Simulation summary

Calculations on Na2GaI3 (space group Immm, orthorhombic) with DFT-r2SCAN yield a unit cell dimension a of 4.603 Å, a unit cell dimension b of 6.519 Å, a unit-cell edge length c of 13.86 Å, a mass density of 3.963 g/cm^3 and an average nearest-neighbor distance of 3.236 Å. Calculations on BaSrCrTaO6 (space group F-43m, cubic) (pressurized to 8 GPa) with DFT-PBEsol (remark: not the ground state) yield a theoretical Eg of 0.53 eV.